Calculated properties

Compound	Space group	System	Theory	Calculated band gap Eg [eV]
BeCu₂	I4/mmm	using the BeAu₂ cell parameters	HSE	0.00